{"compound": "ScTaNb2Mn2", "space_group": "Imm2", "system": "pressure: 5 GPa", "method": "revPBE", "density of states N(E) averaged over approximately EF ± 0.2 eV [states/eV per atom]": 0.724}